Simulation summary

Crystal	Symmetry	Functional	Volume [Å³/atom]
CdLi2Se3SiTe	Cm, #8	DFT (r2SCAN)	25